[r²SCAN+rVV10 shifted to the HSE06 gap] BiAlSeCl4 (I-4, #82): refractive index at 589 nm (E ⊥ c) = 2.20, index of refraction for c-polarized light (589 nm) = 2.22
[r²SCAN+rVV10 shifted to the HSE06 gap] NaBiGe2Cl8 (P-1, #2): refractive index n at 47° from [100] (λ = 589 nm) = 2.08, refractive index at 37° from [001] at a wavelength of 589 nm = 2.19, principal refractive index at 589 nm (36° from b) = 2.21
[r²SCAN+rVV10 shifted to the HSE06 gap] K2NiTiS4 (C2/c): refractive index n along [010] at λ = 589 nm = 2.16, refractive index at 13° from [001] at a wavelength of 589 nm = 2.21, refractive index n at 10° from [100] (λ = 589 nm) = 2.55
[r²SCAN+rVV10 shifted to the HSE06 gap] AgTcCl5 (P-1): refractive index at 38° from [001] at a wavelength of 589 nm = 2.27, refractive index at 52° from [001] at a wavelength of 589 nm = 2.57, 589 nm index of refraction with vibration direction approximately normal to (100) = 2.95
[r²SCAN+U shifted to the HSE06 gap] MnCrTi(PO4)3 (R3c, #161): refractive index at 589 nm (E ⊥ c) = 1.81, index of refraction for c-polarized light (589 nm) = 1.85
[r²SCAN+rVV10 shifted to the HSE06 gap] C11H12Cl2N6O (P-1, #2): refractive index n at 26° from [100] (λ = 589 nm) = 1.67, principal refractive index at 589 nm (23° from b) = 1.86, refractive index at 36° from [001] at a wavelength of 589 nm = 2.05
[r²SCAN+rVV10 shifted to the HSE06 gap] Ba3SiAs4 (Pnma, #62): refractive index along the a axis at 589 nm = 4.81, refractive index n along [010] at λ = 589 nm = 3.95, index of refraction for c-polarized light (589 nm) = 3.91
[r²SCAN shifted to the HSE06 gap] Sb6O13 (Imm2): refractive index along the a axis at 589 nm = 2.00, refractive index n along [010] at λ = 589 nm = 2.08, index of refraction for c-polarized light (589 nm) = 2.00
[r²SCAN+rVV10 shifted to the HSE06 gap] C10H17N3O6 (P-1, #2): refractive index n at 6° from [100] (λ = 589 nm) = 1.50, principal refractive index at 589 nm (38° from b) = 1.96, refractive index at 25° from [001] at a wavelength of 589 nm = 2.75
[r²SCAN+rVV10 shifted to the HSE06 gap] PbEu2SnTe4 (P4/mmm): refractive index at 589 nm (E ⊥ c) = 4.62, index of refraction for c-polarized light (589 nm) = 3.83
[r²SCAN shifted to the HSE06 gap] Mg(HSO4)2 (P21/c): refractive index at 8° from [001] at a wavelength of 589 nm = 1.53, refractive index n along [010] at λ = 589 nm = 1.56, 589 nm index of refraction with vibration direction approximately normal to (100) = 1.56
[r²SCAN+U shifted to the HSE06 gap] TlPbUCl6 (thallium lead uranium chloride) (P-31c, #163): refractive index at 589 nm (E ⊥ c) = 1.93, index of refraction for c-polarized light (589 nm) = 1.87
[r²SCAN+U shifted to the HSE06 gap] Cs2NaMo3F12 (R-3m): refractive index at 589 nm (E ⊥ c) = 1.54, index of refraction for c-polarized light (589 nm) = 1.57
[r²SCAN+rVV10 shifted to the HSE06 gap] Li2PuSnBr8 (lithium plutonium tin bromide) (P-1, #2): refractive index at 17° from [001] at a wavelength of 589 nm = 1.96, refractive index n at 16° from [100] (λ = 589 nm) = 2.04, principal refractive index at 589 nm (24° from b) = 2.23
[r²SCAN+rVV10 shifted to the HSE06 gap] C6H6Au2N4Sn (C2/c, #15): refractive index n along [010] at λ = 589 nm = 1.86, refractive index n at 5° from [100] (λ = 589 nm) = 1.97, n (λ = 589 nm, E nearly ⊥ ab) = 2.10
[r²SCAN shifted to the HSE06 gap] LiPSe2 (Cc, #9): refractive index n at 36° from [100] (λ = 589 nm) = 3.00, refractive index n along [010] at λ = 589 nm = 3.47, refractive index at 14° from [001] at a wavelength of 589 nm = 4.01